[r2SCAN+U] copper tungsten oxide CuWO₄ (space group P-1, no. 2): E_form = -1.69 eV per atom
[r2SCAN+U] BaCu₂Ge₂O₇ (space group Pnma, no. 62): modulus of rigidity (G) = 38 GPa, Young's modulus of elasticity = 100 GPa
[phonons alone in r2SCAN, at 300 K] vanadium molybdenum carbide V₄MoC₄ (space group I4/m, no. 87), spin-orbit: if heavy: resistivity due to electron-phonon scattering at 300 K = 41.20 μΩ-cm, electron MFP at 300 K (r²SCAN, incl. SOC correction if any) = 3.7 nm
[DFT (r2SCAN)] hafnium indium carbide Hf₂InC (space group R-3m, no. 166): atomic volume = 17.6 Å³ per atom
[DFT (r2SCAN)] titanium vanadium carbide Ti₄VC₅ (space group I4/m, no. 87): D_calc = 5.10 g/cm³, E_compound − E_competing phases = 12 meV atom⁻¹, cohesive energy (E_coh) = 7.03 eV per atom, electronic DOS g(EF) = 0.26 per eV per atom
[r2SCAN0] holmium lutetium fluoride HoLuF₆ (space group Fm-3m, no. 225): εs = 5.6
[r2SCAN+U] Ni2Cr2Ge2O9 (space group P-3c1) (remark: the magnetic order is undecided): site magnetic moment (max.) = 2.37 μB, energetic preference for ferromagnetism over the lowest-lying alternative ordering = -45.4 meV per magnetic atom
[Boltzmann equation in r2SCAN+U, with O's mass set to 4] copper oxide CuO (space group P4₂/mmc, no. 131), temperature: 300, mass of: O, mass: 4.0: mean fractional linewidth ⟨Γ/ω⟩ at T = 300 K from the phonon BTE (r2SCAN+U, one element assigned a different mass) = 0.60 %, off-diagonal fraction of the phonon thermal conductivity at 300 K in an r2SCAN+U BTE calculation with the mass of one atomic species changed = 0.36 %, four-phonon scattering fraction for heat-carrying phonons at 300 K (BTE, r2SCAN+U, one element's mass changed) = 6.8 %, phonon mean free path at 50% cumulative lattice thermal conductivity at 300 K (BTE, r2SCAN+U, one element's mass changed) = 99.2 nm